DFT results

compound; space group; system; method; magnetic moment per atom [μB per atom]
MoZrTi2S8; P2/m, No. 10; lattice fixed to that of Ti2ZrMoSe8; LDA; 0.09